DFT results

formula & space group & system & functional & remark & result \\
\hline
high quartz (silica) & - & (0001) biaxial strain, ε$_{∥}$ = +2.4%, ε$_{⊥}$ = 0 & PET-OMAD-S (machine-learned potential) & - & ΔE vs. the undeformed cell 13.33 meV/atom; half-trace of the in-plane stress tensor (compression negative) 6.248 GPa \\
monoclinic Al$_{6}$As$_{2}$P$_{3}$Sb & #5 & +3.6% [010]/[001] shear strain & GFN1-xTB (tight binding) & - & ΔE vs. the undeformed cell 3.726 meV/atom; shearing stress (τ) 1.518 GPa \\
orthorhombic In$_{2}$N$_{5}$Sc$_{2}$Y & #71 & -1% (100) biaxial strain & GGA-PBEsol & - & ΔE vs. the undeformed cell 3.322 meV/atom; half-trace of the in-plane stress tensor (compression negative) -4.131 GPa \\
MnFeCo3Ni3 & R-3m & -1.5% biaxial strain in the (0001) plane & MEAM (force field) & - & ΔE vs. the undeformed cell 5.761 meV/atom; half-trace of the in-plane stress tensor (compression negative) -5.659 GPa \\
B20 cobalt monosilicide & #198 & +4.5% [001]/[110] shear strain & GFN1-xTB (tight binding) & - & ΔE vs. the undeformed cell 4.795 meV/atom; shearing stress (τ) 2.912 GPa \\
MgZnHg6SeSTe6 & R3m & +1.5% biaxial strain in the (0001) plane, other dimensions held & GGA-PBEsol & - & ΔE vs. the undeformed cell 3.912 meV/atom; half-trace of the in-plane stress tensor (compression negative) 1.334 GPa \\
cubic perovskite cesium cadmium chloride & - & -3% (001) biaxial strain & SevenNet-l3i5+D3(BJ) (machine-learned potential) & - & ΔE vs. the undeformed cell 11.18 meV/atom; half-trace of the in-plane stress tensor (compression negative) -2.177 GPa \\
trigonal AgBr$_{2}$In & #164 & +4.5% (0001) biaxial strain & MACE-MPA-0 (machine-learned potential) & - & ΔE vs. the undeformed cell 8.406 meV/atom; half-trace of the in-plane stress tensor (compression negative) 0.907 GPa \\
monoclinic CdCu$_{2}$HfO$_{4}$ & #12 & +3% (001) biaxial strain & MACE-MPA-0 (machine-learned potential) & - & ΔE vs. the undeformed cell 16.71 meV/atom; half-trace of the in-plane stress tensor (compression negative) 5.981 GPa \\
Sb4Ga2Se6Te3 & - & sheet, +2% biaxial strain in its plane & GGA-PBE & - & ΔE vs. the undeformed cell 2.294 meV/atom; average in-plane stress (tensile positive) 0.710 N/m \\
Bi2RuFeO6 & R3 & +1.6% biaxial strain in the (0001) plane & MACE-MPA-0 (machine-learned potential) & - & ΔE vs. the undeformed cell -1.098 meV/atom; half-trace of the in-plane stress tensor (compression negative) 1.484 GPa \\
tetragonal Pb$_{4}$S$_{3}$Se$_{2}$Sn & #107 & uniaxially strained by +1% along [100], zero transverse strain & r²SCAN & - & ΔE vs. the undeformed cell 0.737 meV/atom; σ (uniaxial, tension positive) 0.911 GPa \\
monoclinic Co$_{2}$CuInO$_{4}$ & #12 & +2% (001) biaxial strain & PET-OMat-S (machine-learned potential) & - & ΔE vs. the undeformed cell 7.986 meV/atom; half-trace of the in-plane stress tensor (compression negative) 5.751 GPa \\
zinc-blende gallium arsenide & - & -1.2% (110) biaxial strain & PET-MAD-S 1.6 (machine-learned potential) & - & ΔE vs. the undeformed cell 2.995 meV/atom; half-trace of the in-plane stress tensor (compression negative) -1.752 GPa \\
tetragonal Li$_{2}$NbO$_{7}$SrTa & #107 & uniaxially strained by -3% along [001], zero transverse strain & MACE-MPA-0 (machine-learned potential) & - & ΔE vs. the undeformed cell 3.967 meV/atom; σ (uniaxial, tension positive) -3.419 GPa \\
α-bismuth triborate & #5 & ε_[001] = -1.6%, uniaxial & PET-OMAD-S (machine-learned potential) & - & ΔE vs. the undeformed cell 1.102 meV/atom; σ (uniaxial, tension positive) -1.905 GPa \\
orthorhombic MoN$_{2}$Nb & #44 & (001) biaxial strain, ε$_{∥}$ = +3%, ε$_{⊥}$ = 0 & r²SCAN & doubtful & ΔE vs. the undeformed cell 47.67 meV/atom \\
hexagonal Fe$_{5}$Y & #191 & (0001) biaxial strain, ε$_{∥}$ = -3%, ε$_{⊥}$ = 0 & SevenNet-0 (machine-learned potential) & - & ΔE vs. the undeformed cell 18.21 meV/atom; half-trace of the in-plane stress tensor (compression negative) -7.400 GPa \\
orthorhombic Ag$_{3}$Cu$_{3}$SbSn & #25 & +1% (001) biaxial strain & PET-OMAD-S (machine-learned potential) & - & ΔE vs. the undeformed cell 1.334 meV/atom; half-trace of the in-plane stress tensor (compression negative) 1.119 GPa \\
VSn2S6 & - & sheet, +2% biaxial strain in its plane & SevenNet-l3i5 (machine-learned potential) & - & ΔE vs. the undeformed cell 7.125 meV/atom; average in-plane stress (tensile positive) 1.453 N/m \\
Al3NSb2 & P3m1 & -2.4% biaxial strain in the (0001) plane & MACE-MPA-0 (machine-learned potential) & doubtful: it relaxed to a cell whose proportions differ from the given one's by over 8% & ΔE vs. the undeformed cell 0.734 meV/atom; half-trace of the in-plane stress tensor (compression negative) 0.013 GPa \\
α-Si3N4 & P31c & -1.2% biaxial strain in the (0001) plane & GGA-PBEsol & - & ΔE vs. the undeformed cell 4.540 meV/atom; half-trace of the in-plane stress tensor (compression negative) -5.774 GPa \\
orthorhombic B$_{2}$FeNi & #38 & (001) biaxial strain, ε$_{∥}$ = +2.4%, ε$_{⊥}$ = 0 & MACE-MPA-0 (machine-learned potential) & - & ΔE vs. the undeformed cell 13.33 meV/atom; half-trace of the in-plane stress tensor (compression negative) 10.58 GPa \\
orthorhombic cobalt monoboride & #62 & +1.6% (001) biaxial strain & LDA & - & ΔE vs. the undeformed cell 6.414 meV/atom; half-trace of the in-plane stress tensor (compression negative) 8.420 GPa \\